Simulation summary

r2SCAN predicts that Pd4Te (space group Fdd2) has a mean Bader charge (Pd) of -0.10 e and a mean Bader charge (Te) of 0.42 e. r2SCAN+rVV10 predicts that PuRb2Te3 (space group C2/m) has a mean Bader basin volume (Rb) of 30.1 Å³, a mean Bader basin volume (Pu) of 22.9 Å³ and a mean Bader basin volume (Te) of 52.6 Å³.